Calculated properties

The C_i defect in diamond cubic Si (Fd-3m) (ground-state structure at each charge state q) was studied in r²SCAN, where its lowest principal value of the elastic dipole tensor for q = +1, EF = E_VBM (positive = expansive) equals -3.6 eV, its intermediate principal value of the force dipole tensor (elastic dipole, positive for dilation of the crystal) in the +1 charge state, EF at the valence band top equals 6.2 eV and its highest principal component of the elastic dipole tensor, P_max (charge state +1, Fermi level at the valence band maximum, positive for expansion of the host) equals 14.8 eV.

The Mg_i defect in wurtzite AlN (P6_3mc) (lowest-energy state along the hop path) was studied in GGA-PBEsol (remark: a rival form or path lies close; not checked against measurements), where its lowest principal value of the elastic dipole tensor for q = +2, EF = E_VBM (positive = expansive) equals 7.8 eV, its intermediate principal value of the force dipole tensor (elastic dipole, positive for dilation of the crystal) in the +2 charge state, EF at the valence band top equals 7.8 eV and its highest principal component of the elastic dipole tensor, P_max (charge state +2, Fermi level at the valence band maximum, positive for expansion of the host) equals 20.2 eV.

The V_Al defect in L12 Al3Sc was studied in r²SCAN (remark: not checked against measurements), where its lowest principal value of the force dipole tensor (positive when it dilates the crystal) equals -1.1 eV, its P2, elastic dipole tensor eigenvalue with P1 ≤ P2 ≤ P3 (positive for expansion) equals -1.1 eV and its largest principal value of the elastic dipole tensor (positive for lattice expansion) equals 0.8 eV.

The Ir_Si defect in 4H-SiC (ground-state structure at each charge state q) was studied in r²SCAN (remark: not checked against measurements), where its lowest principal value of the elastic dipole tensor for q = -1, EF = E_VBM (positive = expansive) equals 4.5 eV, its intermediate principal value of the force dipole tensor (elastic dipole, positive for dilation of the crystal) in the -1 charge state, EF at the valence band top equals 9.7 eV and its highest principal component of the elastic dipole tensor, P_max (charge state -1, Fermi level at the valence band maximum, positive for expansion of the host) equals 15.2 eV.

Within r²SCAN, V_O-F_O in monoclinic Ga2O3 (lowest-energy state along the hop path) (remark: a rival form or path lies close; not checked against measurements) is found to have a lowest principal value of the elastic dipole tensor for q = +1, EF = E_VBM (positive = expansive) of -9.3 eV, an intermediate principal value of the force dipole tensor (elastic dipole, positive for dilation of the crystal) in the +1 charge state, EF at the valence band top of -1.1 eV and a highest principal component of the elastic dipole tensor, P_max (charge state +1, Fermi level at the valence band maximum, positive for expansion of the host) of 1.7 eV.

V_O-S_O in quartz (SiO2) (P3_221) (lowest-energy state along the hop path) was studied in HSE06 (remark: a rival form or path lies close; not checked against measurements), where its lowest eigenvalue of the elastic dipole tensor in charge state 0 (positive for lattice expansion) equals -8.1 eV, its median of the three elastic dipole tensor eigenvalues for the defect with charge 0 (positive when the crystal tends to expand) equals 1.4 eV and its largest eigenvalue of the defect force-dipole tensor at charge 0 (positive when the defect expands the lattice) equals 11.3 eV.

Within DD-r2SCAN, F_i-F_i in monoclinic InGaZnO4 (indium gallium zinc oxide) (P2/m) (cations ordered, energetically most favourable configuration at each charge) (remark: not checked against measurements) is found to have a lowest principal value of the elastic dipole tensor for q = -2, EF = E_VBM (positive = expansive) of 3.8 eV, an intermediate principal value of the force dipole tensor (elastic dipole, positive for dilation of the crystal) in the -2 charge state, EF at the valence band top of 21.6 eV and a highest principal component of the elastic dipole tensor, P_max (charge state -2, Fermi level at the valence band maximum, positive for expansion of the host) of 30.2 eV.

V_O-V_O in monoclinic HfO2 (P2_1/c) (ground-state structure at each charge state q) was studied in DD-r2SCAN (remark: the supercell may bias an open shell's anisotropy; not checked against measurements), where its lowest principal value of the elastic dipole tensor for q = +1, EF = E_VBM (positive = expansive) equals -5.8 eV, its intermediate principal value of the force dipole tensor (elastic dipole, positive for dilation of the crystal) in the +1 charge state, EF at the valence band top equals -4.3 eV and its highest principal component of the elastic dipole tensor, P_max (charge state +1, Fermi level at the valence band maximum, positive for expansion of the host) equals -0.6 eV.